Calculated properties

Compound & Symmetry & Case & Method & Remark & Result \\
\hline
La$_3$Ag$_4$Sn$_2$Ge$_2$ & C2/m & - & GGA-PBEsol & doubtful: it relaxed to a cell whose proportions differ from the given one's by over 8% & volume 22.8 Å³/atom \\
Sr$_2$PdIn$_2$Sn$_4$ & I4/mmm & (1 0 1) face, 22.7 Å slab & vdW-DF-C09 & - & density of states within about 0.2 eV of the Fermi level 0.434 states/eV per atom \\
TiNbMnRu & F$\bar{4}$3m & (1 1 0) face, 8.6 Å slab & LDA & doubtful: it includes the strain energy of another functional's geometry & surface energy 2.94 J/m2 \\
Ag$_5$Al$_3$ & R3m & indium at the silver position (site 4 of 5), 1 out of 20 & WC & - & density of states within about 0.4 eV of the Fermi level 0.284 states/eV per atom \\
TiPdNiSn & F$\bar{4}$3m & (1 1 0) face, 8.8 Å slab & r²SCAN+rVV10 & - & work function 4.51 eV \\
Y3PtZn2 & P-3m1 & neutral H interstitial, 36-atom cell, from the pure elements & GGA-PBEsol & - & formation energy -0.25 eV \\
ZrCu2In & - & (110) film, about 9 Å thick, with Co for the outermost Cu & r²SCAN & doubtful & work function 4.18 eV \\
Cr$_9$LiSi$_{17}$ & C2 & - & GGA-PBEsol & doubtful & largest spin moment on one atom 0.050 μB \\
CdIn$_2$GeN$_4$ & I$\bar{4}$2m & neutral missing germanium atom, 32-atom host supercell & TASK & - & net spin moment of the cell 4 μB; largest spin moment on one atom 0.691 μB \\
Zn$_5$S$_2$SeTe$_2$ & I$\bar{4}$m2 & - & HSE & - & calculated smallest direct gap 1.935 eV \\
BaLa2Co & P-3m1 & - & PET-OMat-S (machine-learned potential) & - & bulk modulus 19 GPa \\
Mg3Y3IrAgCu & P3 & neutral C interstitial, 27-atom cell & GGA-PBEsol & - & density of states within about 0.4 eV of the Fermi level 0.678 states/eV per atom \\